First-principles data

- Hf2Nb2CN3 [P4/mmm], Mo substituting for Hf (next to 6 N), 1 in 8: r²SCAN+SOC (remark: doubtful) substitution energy 2.89 eV
- Ge3S2Se [P21/m], Cl substituting for S (site 2 of 2), 1 in 8: optB88-vdW (remark: doubtful: it relaxed to a cell whose proportions differ from the given one's by over 8%) substitution energy 0.19 eV
- Sn₅Pd₂Mg₄ [No. 10], Sb atom occupying a Sn lattice site (site 2 of 3), site fraction 1/15: PET-OMat-S (machine-learned potential) substitution energy 0.04 eV
- NiAs-type ScTe, Mo atom occupying a Sc lattice site, site fraction 1/24: HSE06 substitution energy 3.49 eV
- ZnGeO3 [Pnma], Si substituting for Zn, 1 in 8: HSE06 (remark: doubtful: it includes the strain energy of another functional's geometry) substitution energy 2.71 eV
- full-Heusler GaMnCo₂, Mg atom occupying a Co lattice site, site fraction 1/16: SOGGA (remark: doubtful: it includes the strain energy of another functional's geometry) substitution energy 1.69 eV
- Sn4Ge9Si3 [P1], Ga substituting for Ge (site 7 of 9), 1 in 18: PBEsol substitution energy 0.03 eV
- CuIr₄Y₂P₃ [No. 115], C atom occupying a P lattice site (4-fold site), site fraction 1/12: r²SCAN substitution energy 3.11 eV